Simulation summary

## bare Ge(100) p(2x2) slab with tilted dimers, one impact of a neutral 25 eV Ar atom, incident along the normal, on a line that passes 1.00 Å from Ge 1.6 Å below the top and 1.57 Å from Ge 3.0 Å below the top, slab at 0 K, depths below the host's highest atom, negative above it
r2SCAN molecular dynamics results
remark: one trajectory, not a mean
kinetic energy (KE) of the substrate atoms at a simulation time of 510.6 fs: 6.36 eV

## baddeleyite (ZrO₂), substitutional Os impurity at the Zr site, charge +1, spin 3/2, about C1 symmetry, nucleus: Zr with 7 O at 2.04 to 2.25 Å, 3.22 Å from the atom with the most spin
HSE06 results
remark: hardly checked against measurements for such a metal; the isotropic part is numerically unsure by about 3 MHz; the isotropic part lacks core polarization
isotropic hyperfine parameter a for zirconium-91: -7.40 MHz

## α-cristobalite SiO2(101) with 2.4 OSiMe3 and 2.4 OH per nm², band of the umbrella of CH3 bonded to Si (2 modes per cell) at the reacting site before the step O-H* + SiMe3(NMe2) → O-SiMe3* + HNMe2, 1.6 nm² cell
PBEsol results
remark: such values missed their lab check in r2SCAN+rVV10; one of several forms of this termination
harmonic vibrational frequency (intensity-weighted average): 1208 cm^-1

## O-vacancy defect near the interface between SiO₂ and GaN(11̄00), 5.4 Å into the amorphous SiO2 from interface 1, at a site bonded to 2 Si
HSE06 results
remark: one site in one model; a metastable level; this method missed its lab check
(+1/0) charge transition level above the VBM of amorphous SiO₂: 1.21 eV
E_c − E(+1/0), amorphous SiO₂: 6.26 eV

## hexagonal La₂O₃(0001) with no adsorbed species, reaction LaCl3* + CO(g) → LaCl3(CO)* at a top La atom (originally bonded to 6 O), 1.20 nm² cell
r2SCAN+rVV10 results
remark: not checked against measurements; a state may be metastable
reaction energy of the ligand's uptake: -0.07 eV

## cubic Y₂O₃ [Ia3̄], H–Si defect pair (Hᵢ–Si_Y), charge +1, spin 1/2, on the Y site with 6 O at a mean 2.28 Å, about C1 symmetry, nucleus: O with 1 Si at 1.66 Å and 3 Y at 2.37 to 2.68 Å, 1.66 Å from the atom with the most spin
DD-PBE0 on HSE06 geometries results
remark: this charge is never the stable one
¹⁷O Fermi contact term: -41.7 MHz
¹⁷O dipolar hyperfine coupling T (A∥ = a_iso + 2T): -8.30 MHz
¹⁷O quadrupole coupling constant: -3.69 MHz
atomic spin population (Voronoi partitioning): 0.051 electrons

## non-crystalline In–Ga–Zn oxide with [In]:[Ga]:[Zn] = 2:3:1, O atom (bonded to 1 In and 2 Ga; 3.77 Å from the defect) at interstitial H (charge -1; as a hydroxyl; nearest metals Zn at 2.4 Å, Ga at 2.6 Å, In at 2.7 Å, In at 2.8 Å and Ga at 3.0 Å)
r2SCAN results
remark: such values missed their lab check; a learned potential made the glass; it may ionize in a larger cell; metals trap two of the electrons, and in HSE06 such forms are almost never as stable as charge +1
C_Q (e²qQ/h) of ¹⁷O: 5.24 MHz
quadrupolar asymmetry parameter η_Q: 0.27

## non-crystalline In–Ga–Zn oxide with [In]:[Ga]:[Zn] = 5:1:6, O atom (bonded to 2 In and 2 Zn; 3.01 Å from the defect) at interstitial H (charge -1; as a hydroxyl; nearest metals Zn at 2.2 Å, Zn at 2.4 Å, In at 2.5 Å, Zn at 2.7 Å and In at 2.7 Å)
LAK on r2SCAN geometries results
remark: such values missed their lab check; a learned potential made the glass; it may ionize in a larger cell; metals trap two of the electrons, and in HSE06 such forms are almost never as stable as charge +1; the sign means little, as η is near 1
C_Q (e²qQ/h) of ¹⁷O: -1.38 MHz

## bare RuAl(110), ordered monolayer of the phosphonic acid C12H24F3O3P (R-PO(OH)2 → RPO3H* + ½ H2, R = 12,12,12-trifluorododecyl)
rev-vdW-DF2 results
remark: this kind of calculation missed its lab check; r2SCAN+rVV10's magnetism here may be an artefact
most favorable packing density by energy per molecule (3.19 or 3.99): 3.19 molecules/nm²

## amorphous InGaZnO4 of low density (5.24 g/cm³), O atom (neighbours Ga at 1.75 Å (which has 3 O), Ga at 1.90 Å (4 O), Zn at 1.96 Å (4 O); 2.95 Å from the defect) at an O vacancy (charge +2; the missing O was bonded to 2 In and 1 Ga; nearest metals In at 2.4 Å, Ga at 2.5 Å, In at 2.6 Å, Ga at 3.2 Å and In at 3.4 Å)
r2SCAN with a full core hole results
remark: such values missed their lab check; a learned potential made the glass
change in oxygen K-edge X-ray absorption onset energy from that of the same atom without the defect: -1.53 eV
O K-edge XANES centroid shift (same atom, with defect minus without): 0.00 eV

## amorphous Ga-Zn-O with Ga:Zn = 1:1, O atom (bonded to 2 Ga and 1 Zn; to 2 Ga and 2 Zn without the defect; 2.38 Å from the defect) at interstitial H (charge +1; as a hydroxyl; nearest metals Zn at 2.3 Å, Ga at 2.3 Å, Zn at 2.4 Å, Ga at 2.6 Å and Ga at 2.6 Å)
r2SCAN results
remark: not checked against measurements; a learned potential made the glass; without the cell's charged background, about 0.2 eV higher per unit of positive charge; with the core hole its sign may differ
initial-state contribution to the O 1s binding energy shift from the average over O atoms in the defect-free film: -0.67 eV
initial-state contribution to the O 1s binding energy shift, referenced to the same atom with no defect present: -0.32 eV

## bare, unpassivated (001) surface of the C54 polymorph of TiSi₂, C atom (bonded to 3 F, and to Si of the surface) of intact adsorbed CF3, coverage 0.64 per nm²
r2SCAN+rVV10 results
remark: the thin slab distorts; the surface is metastable, as it has a lower form
smallest bonded C–F distance: 1.33 angstrom
length of the longest carbon–fluorine bond: 1.46 angstrom
d(C–Si_surf): 1.98 angstrom
perpendicular height above the outermost heavy atom of the adsorbate-free substrate: 2.0 angstrom

## saddle point for the gas-phase Co(CH₂CHCH₂)(CO)₃ + SiCl₄ → CoCl(CO)₃ + SiCl₃CH₂CHCH₂ ligand-exchange reaction, triplet path, step 1 of 2
ωB97X-D3(BJ) results
cobalt–carbon distance for the bond that the reaction cleaves: 2.10 angstrom
Mayer bond order of the reaction's scissile Co–C bond: 0.80
silicon–chlorine distance for the bond that the reaction cleaves: 2.06 angstrom
Mayer bond order of the reaction's scissile Si–Cl bond: 1.09
Co-Cl bond distance (bond that forms during the reaction): 2.92 angstrom
Mayer bond order of the Co–Cl bond formed in the reaction: 0.14

## bilayer of GaSe-type GaInS2 (S-Ga-In-S from the bottom) on SnSe2 in AbC AbbA stacking, sites lettered from the bottom, anions in capitals, strained to a common lattice
optB86b-vdW results
remark: not checked against measurements
potential step (top vacuum minus bottom vacuum): -268.5 mV
interlayer shear mode frequency in the rigid-layer approximation: 16.3 cm^-1
layer-breathing phonon frequency with the layers treated as rigid: 26.7 cm^-1

## bare Si(100) p(2x2) slab with tilted dimers, one impact of a neutral 50 eV Kr atom, incident along the normal, on a line that passes 1.79 Å from Si at the top and 0.84 Å from Si 1.4 Å below the top, slab at 0 K, depths below the host's highest atom, negative above it
r2SCAN molecular dynamics results
remark: one trajectory, not a mean
net potential-energy increase ΔE_p after 38.1 fs: 12.73 eV
net potential-energy increase ΔE_p after 39.6 fs: 12.96 eV
net potential-energy increase ΔE_p after 116.7 fs: 31.86 eV
net potential-energy increase ΔE_p after 314.7 fs: 29.52 eV
net potential-energy increase ΔE_p after 524.7 fs: 25.49 eV
net potential-energy increase ΔE_p after 704.7 fs: 18.68 eV

## Sb_Zr substitutional defect in amorphous Ni₅₀Zr₅₀, mean over sites
RPBE on r2SCAN geometries results
remark: not checked against measurements; a learned potential made the glass; only 2 sites gave a value
E_sub with μ_Sb and μ_Zr set to the bulk elements: -0.51 eV

## excess Y atom in non-crystalline TiO₂, charge +3, mean over cells
HSE06 on r2SCAN geometries results
remark: not checked against measurements; a learned potential made the glass; a lower path may be missing
effective migration barrier over 10 Å, measured from the lowest site: 3.34 eV

## the aqueous cleavage of the Si-O bond of Si(OH)3-OH by water (helped by acetic acid), 3 further explicit waters, etchant at 1 mol/L, associative path
B3LYP-D4/C-PCM results
remark: this method missed its lab check
Gibbs free energy rise ΔG (25 °C, between the two barrier-defining points of ωB97M-V): 69.6 kJ mol⁻¹

## cubic GaAs, Li–Be defect pair (Liᵢ–Be_Ga), charge 0
r2SCAN results
Bader charge on a single As atom at 5.6 Å from the defect centre: -0.65 e

## 4H-SiC, C–Ti defect pair (Cᵢ–Ti_Si), 4H polytype, charge -1, spin 1/2, on the quasi-cubic site of Si, about Cs symmetry, nucleus: Si with 4 C at 1.71 to 1.87 Å, 1.71 Å from the atom with the most spin
HSE06 results
remark: the isotropic part lacks core polarization
smallest-magnitude principal value of the ²⁹Si hyperfine tensor: 24.3 MHz
²⁹Si principal hyperfine coupling constant (intermediate in magnitude): 24.4 MHz
largest-magnitude principal component of A(²⁹Si): 26.3 MHz

## clean (110) surface of tungsten, surface W atom (bonded to 10 W, and to 3 C of the adsorbate; 0.1 Å above the adsorbate-free surface's top heavy atom) beside intact adsorbed (benzene)(1,3-cyclohexadiene)ruthenium, coverage 0.88 per nm²
r2SCAN ΔSCF on r2SCAN+rVV10 geometries results
remark: its lab check passed, but had no case like this; partly dissociated, with a bond stretched by over 18%
W 4f7/2 core-level binding energy relative to E_F (calibrated against one experimental peak): 31.29 eV
W 4f7/2 core-level shift with respect to the substrate line: -0.10 eV
initial-state contribution to the W 4f7/2 core-level shift relative to the substrate peak: 0.00 eV
W 4f7/2 core-level shift from the substrate line (final-state part only): -0.10 eV

## amorphous In-Zn oxide (In:Zn = 2:1), In atom (bonded to 6 O; 3.95 Å from the defect) at an O vacancy holding one H (charge -1; as H on metal; the missing O was bonded to 3 In; nearest metals In at 1.8 Å, In at 2.1 Å, In at 2.7 Å, In at 3.5 Å and In at 3.6 Å)
HSE06 on r2SCAN geometries results
remark: such values missed their lab check, which had only other elements; a learned potential made the glass; it may ionize in a larger cell; metals trap two of the electrons, and in HSE06 such forms are almost never as stable as charge +1
¹¹⁵In C_Q: -179 MHz

## the gas-phase ligand exchange SiCl(CH3)3 + SiCl(CH3)3 → SiCl2(CH3)2 + Si(CH3)4
r2SCAN-D4//ωB97X-D3(BJ) results
remark: not checked against measurements
molar reaction enthalpy Δ_rH at T = 298 K: 14.0 kJ mol⁻¹

## ferroelectric Pca2_1 Hf₀.₅Zr₀.₅O₂(001) film sandwiched between Mo(110) electrodes under short-circuit conditions, 8 cation planes thick, ordered alloy, bcc Mo strained to fit the film, abrupt single-domain model, polarization counted from cubic fluorite, with Mg in place of all the outermost cations and 1 O removed for each outermost cation at its top interface, polarized away from the top interface
LDA on r2SCAN+rVV10 geometries results
remark: not checked against measurements; the film became distorted at an interface
change in the top electron barrier on going from the stoichiometric to the off-stoichiometric interface: 0.87 eV